DFT results

When monoclinic CdZn₃Se₂Te₂ (space group Pm) is calculated with r2SCAN+D4, the atomic volume is 27 Å3/atom.